First-principles data

According to harmonic transition-state theory on rev-vdW-DF2, the reaction SiCl2(CH3)2* → SiCl2CH3* + CH3* on Ir(111) (remark: this method missed its lab check on barriers; a lower path, on which other bonds change too, may exist; further bonds break past the saddle) has a log10(k_f/s⁻¹) at 200 °C of 0.4, a log10(k_f/s⁻¹) at 300 °C of 2.3, a log10(k_f/s⁻¹) at 400 °C of 3.7, a log10 of the site-normalized backward rate constant in s⁻¹ at unit coverages, 300 °C of -7.0 and a log₁₀ of the surface reaction probability per collision from the gas phase at 300 °C of -9.2.
At the ωB97X-D3(BJ) level, gaseous Al(NH3) (name: amminealuminium) (remark: a structure keeps a stray imaginary mode) shows a distance between the aluminum and nitrogen atoms of 2.286 Å.
According to r2SCAN+rVV10, a freestanding rutile-type GeO₂ (P42/mnm) nanosheet with (001) faces and a thickness of 16 cation layers (zero adsorbate coverage) (remark: not checked against measurements) has an avg. bond length of surface O (CN = 2) of 1.88 Å and an average Bader charge on surface O atoms bonded to 2 cations of -1.17 e.
According to RPBE, CaCu₂Si₂ (space group I4/mmm) (remark: not checked against measurements) has a ħ²ω_p² (Drude, E ∥ a) of 27.7 eV² and a ħ²ω_p² (Drude, E ∥ c) of 40.8 eV².